DFT results

1. SnPtS4 (space group C2/m), sheet, 1 layer: PBE0@PBE electron affinity (EA) 4.34 eV
2. BaBiNa (space group P$\bar{6}$2m, no. 189), (10$\bar{1}$0) slab, 22.3 Å slab: RPBE electron affinity (EA) 2.21 eV
3. 2H-SiC (space group P63mc), (11-20) surface, 4.6 Å film, hydrogen-capped: HSE06@PBE electron affinity (EA) 1.41 eV
4. RuTe2 (space group Pa-3), (001) surface, 12.8 Å film: r²SCAN electron affinity (EA) 4.49 eV
5. GeIPSn (space group Pmn2$_1$, no. 31), 2D slab, N = 2 layers: LDA electron affinity (EA) 4.50 eV
6. 1T-platinum ditelluride, (10$\bar{1}$0) slab, 3.5 Å slab: AM05 electron affinity (EA) 4.23 eV
7. zircon-type lutetium phosphate (space group I4$_1$/amd, no. 141), (1 1 0) slab, 7.2 Å slab: PBEsol electron affinity (EA) 2.96 eV
8. Cd$_2$HgS$_2$Te (space group P3m1, no. 156), (11$\bar{2}$0) slab, 8.6 Å slab: PBEsol electron affinity (EA) 4.41 eV
9. K$_3$SbS$_4$ (potassium thioantimonate) (space group I$\bar{4}$3m, no. 217), (0 0 1) slab, 19.2 Å slab: PW91 electron affinity (EA) 3.38 eV
10. ilmenite-type magnesium metagermanate, (0001) slab, 9.2 Å slab: PBE+rVV10L electron affinity (EA) 2.08 eV
11. AlGaN$_3$Sc (space group P3m1, no. 156), (11$\bar{2}$0) slab, 4.6 Å slab: PBEsol electron affinity (EA) 3.75 eV
12. GeSi$_2$ (space group Imm2, no. 44), (0 1 0) slab, H-terminated 11.8 Å slab: r²SCAN electron affinity (EA) 3.54 eV
13. HfZrSeS3, sheet: TPSS electron affinity (EA) 5.27 eV
14. HgS$_4$Zn$_3$ (space group Cm, no. 8), (0 1 0) slab, 3.9 Å slab: LAK electron affinity (EA) 3.44 eV
15. rock-salt YN (space group Fm-3m), (110) surface, 6.9 Å film: PBEsol electron affinity (EA) 1.91 eV
16. GaS (space group R-3m), sheet, 4 layers: PBEsol+D3(BJ) electron affinity (EA) 4.14 eV